crystal & space group & system & functional & remark & result \\
\hline
the reaction Ir(cyclo[CH2CH2CHCHCH2CHCHCH])* → Ir* + cyclo[CH2CH2CHCHCH2CHCHCH]* on Al/Ir-terminated IrAl(110) & - & - & r2SCAN+rVV10//rev-vdW-DF2 & the same calculation in rev-vdW-DF2 missed its lab check & activation barrier from the adsorbed reactant 2.70 eV \\
decomposition of adsorbed CO2 to adsorbed CO and adsorbed O on silicon-terminated tetragonal MoSi2(112) with 12.1 preadsorbed oxygen atoms per square nanometer & - & lateral cell area: 1.24 nm² & harmonic transition-state theory on r2SCAN+rVV10//rev-vdW-DF2 & the same calculation in rev-vdW-DF2 missed its lab check on clean surfaces' barriers; the surface itself rearranges; the layer has a lower arrangement that the search missed; the barrier may be too high, as the path starts above the reactants' lowest state; the layer rearranges into a higher form than its reference, and a lower one may exist; may include a further rebuilding of the surface & log10 of the forward rate constant in s⁻¹ (200 °C) 3.1; log10 of the forward rate constant in s⁻¹ (300 °C) 4.8; log10 of the forward rate constant in s⁻¹ (400 °C) 6.0 \\
amorphous Ga2O3 & - & O atom (bonded to 3 Ga at 1.91 to 2.02 Å), defect-free, quenched sample 2 & HSE06 on r2SCAN geometries & such values missed their lab check; a learned potential made the glass & quadrupole coupling C_Q of ¹⁷O 5.62 MHz \\
the gas-phase dissociative electron attachment e⁻ + AlH(NH2)2 → AlH(NH2) + NH2⁻ & - & - & CCSD(T)//ωB97X-D3(BJ) & not checked against measurements & thermochemical threshold energy at 0 K 3.89 eV \\
Ga-doped wurtzite Al0.67Sc0.33N with Ga on 33.3% of cation sites & - & stress-free, Sc16Al16Ga16N48 SQS supercell, one configuration & r²SCAN & the same calculation in HSE06 missed its lab check & calculated band gap (counting any defect levels) 3.56 eV \\
ZnO(0001) (wurtzite, hydroxylated, 5.6 bridging OH/nm²) & - & C atom (in C4H10Ga; bonded to 3 H and C; one of 2 alike) of the adsorbed product of the step O-H* + GaEt3 → O-GaEt2* + C2H6, surface coverage 0.92 nm⁻² & r2SCAN+rVV10 & the slab has an unscreened polarization field; the product may have lower forms & bond length C-H 1.10 Å; bond length C-C 1.53 Å; height above the adsorbate-free surface's top heavy atom 1.8 Å \\
Si & - & interstitial tungsten atom (W_i), μ_tot(q = +1) = 1 μB, μ_tot(q = 0) = 0 μB & HSE & such values missed their lab check & emission width at 0 K (electron capture at charge +1) 0.11 eV; emission width at 0 K (hole capture at charge 0) 0.11 eV \\
reaction MnO2F(g) → MnOF(g) + O(g) & - & - & B2GP-PLYP-D3(BJ)//ωB97X-D3(BJ) & not checked against measurements; a ground state's spin is unsure; spin-contaminated & bond dissociation energy at 0 K 3.98 eV \\
NbAl3 & #139 & Al–Nb vacancy pair, Al3Ti-type structure & GGA-PBEsol & the same calculation in r2SCAN missed its lab check on diffusion in compounds; a lower path may exist & migration barrier (in the basal plane) 2.56 eV; activation energy of diffusion, formation plus migration (in the basal plane, stoichiometric crystal at 300 °C) 6.05 eV; migration barrier (along c) 3.41 eV; activation energy of diffusion, formation plus migration (along c, stoichiometric crystal at 300 °C) 6.89 eV; migration barrier counted from the lowest metastable state on its path (along c) 3.22 eV \\
gas-phase reaction GeF2(OH)2 → GeF(OH)2 + F & - & - & r2SCAN-D4//PBE0-D3(BJ) & - & bond dissociation enthalpy at 298 K 515.8 kJ/mol \\
gaseous CuCl(vtms) & - & name: chloro(vinyltrimethylsilane)copper & binary-encounter-Bethe (BEB) theory on Hartree-Fock orbitals with an ωB97M-V threshold & not checked against measurements; its ionization threshold is unsure; Hartree-Fock's electronic state may differ from DFT's & total electron-impact ionization cross section at 10 eV 0.221 Å²; total electron-impact ionization cross section at 12 eV 0.915 Å²; total electron-impact ionization cross section at 15 eV 2.67 Å²; total electron-impact ionization cross section at 20 eV 6.99 Å²; total electron-impact ionization cross section at 30 eV 13.6 Å²; total electron-impact ionization cross section at 50 eV 19.6 Å² \\
S substituting for Co at the coincidence interface of B20 CoSi(001) with two sheets of graphene & - & substituting on the most open Co site, one solute atom per 0.77 nm², matched at 4:15 surface cells, rotated by 15°, graphene strained by 0.8% and -3% & r2SCAN+rVV10 & not checked against measurements; an idealized interface, with no sites tried inside the graphene; may not be fully relaxed; the host has moments that may be an artifact; the interface was relaxed in a higher electronic state; the solute relaxes over 1 Å off that site & segregation energy from a substitutional site in bulk CoSi (negative if bound) -4.67 eV \\
perovskite compound SrTiO3 & - & (110)-oriented film, in-plane lattice parameters fixed to those of SrRuO3, space group Cc (No. 9) & r2SCAN+rVV10 & not checked against measurements; its symmetry isn't settled & effective coordination number of Ti 5.9; largest displacement of Ti from its ideal site 0.07 Å; largest displacement of O from its ideal site 0.11 Å \\
CCHCH(C)O* → CCHCHO* + C* on Ru(0001) & - & - & harmonic transition-state theory on RPBE//rev-vdW-DF2 & - & log10 of the forward rate constant in s⁻¹ (200 °C) 7.0; log10 of the forward rate constant in s⁻¹ (300 °C) 8.2; log10 of the forward rate constant in s⁻¹ (400 °C) 9.0; log10 of the backward rate constant in s⁻¹ (300 °C, per site at unit coverages) -0.7 \\
surface step Mo(OH)* + H* → Mo* + H2O* on the Mo(110) surface & - & - & r2SCAN+rVV10//rev-vdW-DF2 & this method puts whole depositions too far uphill & reaction energy (each species adsorbed separately) 1.14 eV \\
β-Si3N4(0001) with 6.0 F and 6.0 NH per nm² & - & etch step (*N)2(*NH)SiF + CH3F(g) → (*N)2SiF2 + *NH(CH3) (CH3F breaking the Si-N back bond (to *NH)), 1.50 nm² cell & RPBE//r2SCAN+rVV10 & r2SCAN+rVV10 missed its lab check on barriers; a lower path may exist & activation barrier (from the adsorbed state) 4.00 eV; transition-state energy (relative to the separated reactants) 4.08 eV; reverse barrier (from an intermediate) 1.90 eV; overall barrier (largest rise from any state to a later one) 4.08 eV \\